Simulation summary

* gaseous Ru(PMe3), name: (trimethylphosphine)ruthenium: G0W0@ωB97X-D3(BJ)//ωB97X-D3(BJ) (remark: not checked against measurements) binding energy of occupied level 7 (counted from the highest, with levels of like energy grouped) 10.3 eV, binding energy of occupied level 8 (counted from the highest, with levels of like energy grouped) 11.7 eV, binding energy of occupied level 9 (counted from the highest, with levels of like energy grouped) 13.5 eV, binding energy of occupied level 10 (counted from the highest, with levels of like energy grouped) 13.9 eV, binding energy of occupied level 11 (counted from the highest, with levels of like energy grouped) 14.7 eV, binding energy of occupied level 12 (counted from the highest, with levels of like energy grouped) 15.1 eV
* gaseous IrMe(CO)4, name: tetracarbonyl(methyl)iridium: G0W0@ωB97X-D3(BJ)//ωB97X-D3(BJ) (remark: not checked against measurements) binding energy of occupied level 7 (counted from the highest, with levels of like energy grouped) 16.6 eV, binding energy of occupied level 8 (counted from the highest, with levels of like energy grouped) 16.6 eV, binding energy of occupied level 9 (counted from the highest, with levels of like energy grouped) 17.2 eV, binding energy of occupied level 10 (counted from the highest, with levels of like energy grouped) 19.2 eV, binding energy of occupied level 11 (counted from the highest, with levels of like energy grouped) 19.8 eV, binding energy of occupied level 12 (counted from the highest, with levels of like energy grouped) 22.0 eV